Simulation summary

When the gas-phase reaction [GeBr2]2 → 2 GeBr2 is calculated with a collision-limit estimate on CCSD(T)//PBE0-D3(BJ) (remark: not checked against measurements), the log10 of the upper limit to the high-pressure-limit rate constant (s⁻¹) at 200 °C is 10.1, the log10 of the upper limit to the high-pressure-limit rate constant (s⁻¹) at 300 °C is 11.6 and the log10 of the upper limit to the high-pressure-limit rate constant (s⁻¹) at 400 °C is 12.7.
When the gas-phase reaction W(iBu)Cl5 → WCl5 + iBu is calculated with a collision-limit estimate on ωB97M-V//PBE0-D3(BJ) (remark: not checked against measurements; spin-orbit coupling is treated only roughly; at the collision or kT/h limit), the log10 of the upper limit to the high-pressure-limit rate constant (s⁻¹) at 400 °C is 13.1.
When the gas-phase reaction [RhCl(CO)2]2 → 2 RhCl(CO)2 is calculated with a collision-limit estimate on PBE0-D3(BJ) (remark: not checked against measurements), the log10 of the upper limit to the high-pressure-limit rate constant (s⁻¹) at 200 °C is -5.6, the log10 of the upper limit to the high-pressure-limit rate constant (s⁻¹) at 300 °C is -1.0 and the log10 of the upper limit to the high-pressure-limit rate constant (s⁻¹) at 400 °C is 2.1.
We ran a collision-limit estimate on ωB97M-V//PBE0-D3(BJ) on the gas-phase reaction Ru(CO)4(PMe3) → Ru(CO)4 + PMe3 (remark: not checked against measurements) and found that its log10 of the upper limit to the high-pressure-limit rate constant (s⁻¹) at 200 °C is -0.8, its log10 of the upper limit to the high-pressure-limit rate constant (s⁻¹) at 300 °C is 2.7 and its log10 of the upper limit to the high-pressure-limit rate constant (s⁻¹) at 400 °C is 5.2.
When the gas-phase reaction WF5(OSiMe3) → WF5 + OSiMe3 is calculated with a collision-limit estimate on ωB97M-V//PBE0-D3(BJ) (remark: not checked against measurements; unsure, as CCSD(T) disagrees), the log10 of the upper limit to the high-pressure-limit rate constant (s⁻¹) at 200 °C is -28.4, the log10 of the upper limit to the high-pressure-limit rate constant (s⁻¹) at 300 °C is -20.0 and the log10 of the upper limit to the high-pressure-limit rate constant (s⁻¹) at 400 °C is -14.1.
We ran a collision-limit estimate on r2SCAN-D4//PBE0-D3(BJ) on the gas-phase reaction Ga(acac)3 → Ga(acac)2 + acac (acac: acetylacetonato) (remark: not checked against measurements; the program warned about an electronic state) and found that its log10 of the upper limit to the high-pressure-limit rate constant (s⁻¹) at 200 °C is -20.1, its log10 of the upper limit to the high-pressure-limit rate constant (s⁻¹) at 300 °C is -12.9 and its log10 of the upper limit to the high-pressure-limit rate constant (s⁻¹) at 400 °C is -7.8.
When the gas-phase reaction BiMe2(OiPr) → BiMe2 + OiPr is calculated with a collision-limit estimate on CCSD(T)//PBE0-D3(BJ) (remark: not checked against measurements), the log10 of the upper limit to the high-pressure-limit rate constant (s⁻¹) at 200 °C is -10.2, the log10 of the upper limit to the high-pressure-limit rate constant (s⁻¹) at 300 °C is -5.1 and the log10 of the upper limit to the high-pressure-limit rate constant (s⁻¹) at 400 °C is -1.5.
When the gas-phase reaction NbMeF4 → NbF4 + Me is calculated with a collision-limit estimate on PBE0-D3(BJ) (remark: not checked against measurements), the log10 of the upper limit to the high-pressure-limit rate constant (s⁻¹) at 200 °C is -6.8, the log10 of the upper limit to the high-pressure-limit rate constant (s⁻¹) at 300 °C is -2.5 and the log10 of the upper limit to the high-pressure-limit rate constant (s⁻¹) at 400 °C is 0.6.
When the gas-phase reaction SiH3(CH2tBu) → SiH3 + CH2tBu is calculated with a collision-limit estimate on PBE0-D3(BJ) (remark: not checked against measurements), the log10 of the upper limit to the high-pressure-limit rate constant (s⁻¹) at 200 °C is -18.3, the log10 of the upper limit to the high-pressure-limit rate constant (s⁻¹) at 300 °C is -11.7 and the log10 of the upper limit to the high-pressure-limit rate constant (s⁻¹) at 400 °C is -7.1.
We ran a collision-limit estimate on ωB97M(2)//PBE0-D3(BJ) on the gas-phase reaction InCl2(acac) → InCl(acac) + Cl (acac: acetylacetonato) (remark: not checked against measurements) and found that its log10 of the upper limit to the high-pressure-limit rate constant (s⁻¹) at 200 °C is -25.6, its log10 of the upper limit to the high-pressure-limit rate constant (s⁻¹) at 300 °C is -18.1 and its log10 of the upper limit to the high-pressure-limit rate constant (s⁻¹) at 400 °C is -12.8.
When the gas-phase reaction [Zr(nPr)4]2 → 2 Zr(nPr)4 is calculated with a collision-limit estimate on ωB97M(2)//PBE0-D3(BJ) (remark: not checked against measurements), the log10 of the upper limit to the high-pressure-limit rate constant (s⁻¹) at 200 °C is 12.8.
When the gas-phase reaction BCl2(NHtBu) → BCl2 + NHtBu is calculated with a collision-limit estimate on r2SCAN-D4//PBE0-D3(BJ) (remark: not checked against measurements), the log10 of the upper limit to the high-pressure-limit rate constant (s⁻¹) at 200 °C is -35.4, the log10 of the upper limit to the high-pressure-limit rate constant (s⁻¹) at 300 °C is -25.7 and the log10 of the upper limit to the high-pressure-limit rate constant (s⁻¹) at 400 °C is -18.9.
We ran a collision-limit estimate on CCSD(T)//PBE0-D3(BJ) on the gas-phase reaction GeMe(NH2)3 → GeMe(NH2)2 + NH2 (remark: not checked against measurements) and found that its log10 of the upper limit to the high-pressure-limit rate constant (s⁻¹) at 200 °C is -21.9, its log10 of the upper limit to the high-pressure-limit rate constant (s⁻¹) at 300 °C is -14.8 and its log10 of the upper limit to the high-pressure-limit rate constant (s⁻¹) at 400 °C is -9.8.
When the gas-phase reaction TaCl3(NMe2)2 → TaCl3(NMe2) + NMe2 is calculated with a collision-limit estimate on CCSD(T)//PBE0-D3(BJ) (remark: not checked against measurements), the log10 of the upper limit to the high-pressure-limit rate constant (s⁻¹) at 200 °C is -13.9, the log10 of the upper limit to the high-pressure-limit rate constant (s⁻¹) at 300 °C is -8.0 and the log10 of the upper limit to the high-pressure-limit rate constant (s⁻¹) at 400 °C is -3.9.
We ran a collision-limit estimate on ωB97M-V//PBE0-D3(BJ) on the gas-phase reaction AuMe3(py) → AuMe3 + pyridine (py: pyridine) (remark: not checked against measurements) and found that its log10 of the upper limit to the high-pressure-limit rate constant (s⁻¹) at 200 °C is 5.7, its log10 of the upper limit to the high-pressure-limit rate constant (s⁻¹) at 300 °C is 8.0 and its log10 of the upper limit to the high-pressure-limit rate constant (s⁻¹) at 400 °C is 9.7.
We ran a collision-limit estimate on ωB97M(2)//PBE0-D3(BJ) on the gas-phase reaction Hf(NH2)3(NMe2) → Hf(NH2)3 + NMe2 (remark: not checked against measurements; a structure keeps a stray imaginary mode) and found that its log10 of the upper limit to the high-pressure-limit rate constant (s⁻¹) at 200 °C is -24.3, its log10 of the upper limit to the high-pressure-limit rate constant (s⁻¹) at 300 °C is -16.7 and its log10 of the upper limit to the high-pressure-limit rate constant (s⁻¹) at 400 °C is -11.4.
We ran a collision-limit estimate on ωB97M-V//PBE0-D3(BJ) on the gas-phase reaction Pd(OAc)2 → Pd(OAc) + OAc (remark: not checked against measurements) and found that its log10 of the upper limit to the high-pressure-limit rate constant (s⁻¹) at 200 °C is -15.7, its log10 of the upper limit to the high-pressure-limit rate constant (s⁻¹) at 300 °C is -9.3 and its log10 of the upper limit to the high-pressure-limit rate constant (s⁻¹) at 400 °C is -4.8.
We ran a collision-limit estimate on ωB97M(2)//PBE0-D3(BJ) on the gas-phase reaction NbEtCl4 → NbCl4 + Et (remark: not checked against measurements) and found that its log10 of the upper limit to the high-pressure-limit rate constant (s⁻¹) at 200 °C is 2.1, its log10 of the upper limit to the high-pressure-limit rate constant (s⁻¹) at 300 °C is 5.1 and its log10 of the upper limit to the high-pressure-limit rate constant (s⁻¹) at 400 °C is 7.2.
When the gas-phase reaction ZnMeBr → ZnMe + Br is calculated with a collision-limit estimate on PBE0-D3(BJ) (remark: not checked against measurements), the log10 of the upper limit to the high-pressure-limit rate constant (s⁻¹) at 200 °C is -27.1, the log10 of the upper limit to the high-pressure-limit rate constant (s⁻¹) at 300 °C is -19.5 and the log10 of the upper limit to the high-pressure-limit rate constant (s⁻¹) at 400 °C is -14.2.
We ran a collision-limit estimate on r2SCAN-D4//PBE0-D3(BJ) on the gas-phase reaction HfHCl3 → HfHCl2 + Cl (remark: not checked against measurements) and found that its log10 of the upper limit to the high-pressure-limit rate constant (s⁻¹) at 200 °C is -40.5, its log10 of the upper limit to the high-pressure-limit rate constant (s⁻¹) at 300 °C is -30.4 and its log10 of the upper limit to the high-pressure-limit rate constant (s⁻¹) at 400 °C is -23.3.
We ran a collision-limit estimate on r2SCAN-D4//PBE0-D3(BJ) on the gas-phase reaction SnCl3(NHEt) → SnCl3 + NHEt (remark: not checked against measurements) and found that its log10 of the upper limit to the high-pressure-limit rate constant (s⁻¹) at 200 °C is -7.6, its log10 of the upper limit to the high-pressure-limit rate constant (s⁻¹) at 300 °C is -2.8 and its log10 of the upper limit to the high-pressure-limit rate constant (s⁻¹) at 400 °C is 0.5.
We ran a collision-limit estimate on ωB97M(2)//PBE0-D3(BJ) on the gas-phase reaction GaCl2(OtBu) → GaCl2 + OtBu (remark: not checked against measurements) and found that its log10 of the upper limit to the high-pressure-limit rate constant (s⁻¹) at 200 °C is -21.7, its log10 of the upper limit to the high-pressure-limit rate constant (s⁻¹) at 300 °C is -14.4 and its log10 of the upper limit to the high-pressure-limit rate constant (s⁻¹) at 400 °C is -9.4.
We ran a collision-limit estimate on CCSD(T)//PBE0-D3(BJ) on the gas-phase reaction Zr(NMe2)(OH)3 → Zr(NMe2)(OH)2 + OH (remark: not checked against measurements) and found that its log10 of the upper limit to the high-pressure-limit rate constant (s⁻¹) at 200 °C is -39.9, its log10 of the upper limit to the high-pressure-limit rate constant (s⁻¹) at 300 °C is -30.1 and its log10 of the upper limit to the high-pressure-limit rate constant (s⁻¹) at 400 °C is -23.1.
We ran a collision-limit estimate on ωB97M-V//PBE0-D3(BJ) on the gas-phase reaction BiCl2(hmds) → BiCl2 + hmds (hmds: bis(trimethylsilyl)amido) (remark: not checked against measurements) and found that its log10 of the upper limit to the high-pressure-limit rate constant (s⁻¹) at 200 °C is -7.8, its log10 of the upper limit to the high-pressure-limit rate constant (s⁻¹) at 300 °C is -2.8 and its log10 of the upper limit to the high-pressure-limit rate constant (s⁻¹) at 400 °C is 0.7.